RhGa3 [P4_2/mnm, No. 136], hole carriers
functional: HSE06 with spin–orbit coupling
(PF/τ)_max (300 K): 1.9 ×10¹⁰ W/(m K² s)
(PF/τ)_max (600 K): 2.4 ×10¹⁰ W/(m K² s)
(PF/τ)_max (900 K): 1.3 ×10¹⁰ W/(m K² s)